DFT results

compound; case; functional; remark; nuclear quadrupole coupling constant of ⁵⁵Mn [MHz]; quadrupole asymmetry parameter
GaN; Cd replacing Ga adjacent to Mn replacing Ga, charge -1, spin 2, about Cs symmetry, nucleus: Mn with 4 N at 1.87 to 2.01 Å, part of the defect and with the most spin; HSE06 hybrid DFT; not checked against measurements; -33.7; 0.86